## Cu2Mn2C (P-3m1)
r²SCAN results
enthalpy of formation: 0.07 eV per atom

## Sr7Al2Cr2Ti4Si2O17 (I4/mmm)
r²SCAN results
remark: the magnetic order is undecided
magnetic moment: 0.18 Bohr magnetons per atom

## CuNi3Co3 (P2/m)
r²SCAN results
volume per atom: 10.7 Å³/atom

## NiRb2Se3 (C2/m)
r²SCAN results
enthalpy of formation: -0.85 eV per atom

## Cs3Ag3Bi2 (R-3m)
QSGW with the vertex results
vertex-corrected QSGW band gap: 2.10 eV
Eg^dir (QSGW + vertex): 2.39 eV

## CoFe4B3(105) slab (I4/mcm)
PBEsol results
surface energy γ: 3.27 J/m2

## MoN9(120) slab (I4/m)
r²SCAN results
surface energy γ: 0.03 J/m2

## TiLi3RbS4 (P-43m)
DD-r2SCANH with spin-orbit coupling results
Eg^dir − Eg (DD-r2SCANH): 0.33 eV